At the HSE06 level, orthorhombic Cs₂Sn₂Cl₅I (Amm2) (-1% equibiaxial strain in (001)) shows a volume per atom of 38.0 Å³ per atom. According to HSE06, monoclinic Zn₇Se₄S₂Te (Cm) has a volume per atom of 23.0 Å³ per atom. According to LDA, trigonal Sn₂PtS₄Se₂ (P3m1) has a theoretical minimum vertical band gap of 1.039 eV. At the r2SCAN level, HfTiZnCu (P4mm) (on the lattice of HfTiAuCu) shows a ⟨dNN⟩ of 2.731 angstrom and a mean bond length between the Zn site and its 14 nearest neighbours of 2.932 angstrom. At the HSEsol level, CoSnCl2F4 (P-1) shows a theoretical E_gap of 3.55 eV. At the HSE06+D3 level, SeTe2 (P1) (+0.5% biaxial strain in the (001) plane) shows an a-axis lattice constant of 4.543 angstrom, a lattice constant b of 7.139 angstrom, a lattice parameter c of 7.108 angstrom, a theoretical density of 5.623 g/cm³, a ⟨dNN⟩ of 2.615 angstrom and a minimum distance from Se to its nearest neighbors of 2.578 angstrom. According to PET-MAD-S 1.6 (machine-learned potential), triclinic Al₆N₂P₂SbAs (P1) has a lowest zone-center optical phonon frequency (negative if imaginary) of 94.39 cm⁻¹. According to PET-MAD-S 1.6 (machine-learned potential), triclinic TaNb₃As₄P₄ (P1) has a Hill shear modulus of 78.53 GPa, a polycrystalline Young's modulus (Hill) of 194.4 GPa, a frequency of the highest optical mode at Γ in the computed cell of 339.3 cm⁻¹, an E_mix (ref. NbAsP and TaAsP, both C2/m) of 0.487 meV atom⁻¹, a Poisson's ratio (Voigt–Reuss–Hill average) of 0.238 and a longitudinal wave velocity of the polycrystalline aggregate of 5.668 km s⁻¹. According to r2SCAN, rhombohedral BeCdZn₂Te₄ (R3m) has an average electron effective mass of 0.13 m_0. At the SevenNet-0 (machine-learned potential) level, Ga2Al3PSb4 (R3m) shows a formation enthalpy of -0.21 eV/atom. According to rVV10, rhombohedral NbBS (R-3m) (lattice parameters set to NbBSe values) has a lowest zone-center optical phonon frequency (negative if imaginary) of 126.5 cm⁻¹. According to r2SCAN, orthorhombic VRuNiAu (Pmmm) (lattice parameters set to VRuPtAu values) (remark: doubtful) has a total magnetic moment per atom of 0.06 μ_B/atom. According to PBEsol, hexagonal SrPdZn (P-6m2) has a formation enthalpy of -0.50 eV/atom. At the r²SCAN+rVV10 level, monoclinic TaMnS₄ (P2/m) (remark: doubtful: the cell and its end members may not have kept one structure) shows an E_mix (ref. MnS₂ and TaS₂, both R-3m) of 7.814 meV atom⁻¹. According to SevenNet-l3i5 (machine-learned potential), rhombohedral ScIn₃Te₆ (R3) has a formation enthalpy of -0.45 eV/atom. According to r2SCAN, rhombohedral RbLi₂As (R-3m) has a theoretical density of 2.852 g/cm³, a ⟨dNN⟩ of 2.749 angstrom, an a-axis lattice constant of 4.451 angstrom, a lattice parameter c of 17.74 angstrom and a mean bond length between the Rb site and its 2 nearest neighbours of 3.239 angstrom. At the M06-2X level, α-Zr₂N₂S (-2.4% [0001] uniaxial strain, lateral dimensions fixed) shows a theoretical minimum vertical band gap of 5.186 eV. At the r2SCAN level, ZrRhSb (F-43m) shows a volume per atom of 20.8 Å³ per atom. At the r²SCAN+rVV10 level, monoclinic TlCdFBr₂ (P2₁/m) shows a formation enthalpy of -1.54 eV/atom. According to MACE-MPA-0 (machine-learned potential), triclinic TeSe₃O (P1) (+1% equibiaxial strain in (010)) (remark: without LO-TO splitting) has a maximum zone-center phonon frequency (no LO-TO splitting) of 529 cm⁻¹. At the mBEEF level, hexagonal Sn₂PbSi (P-6m2) (-2% [0001] uniaxial strain) shows a theoretical E_gap of 0.00 eV. At the PBEsol level, Al3Ga2Sb2As3 (Cm) (-0.5% biaxial strain in the (001) plane) shows an E(ε) − E(0) of 0.452 meV atom⁻¹ and a mean in-plane stress (negative in compression) of -0.581 GPa. At the HSE06+BSE level, cubic NH₄At (P-43m) shows a BSE refractive index at 589 nm of 2.206. At the PBEsol level, Rh2PdAl (I4/mmm) (on the lattice of Rh2PdSn) shows a resistivity–mean free path product in the basal plane of 9.356 10⁻¹⁶ Ω m² and a c-axis resistivity–mean free path product of 12.07 10⁻¹⁶ Ω m².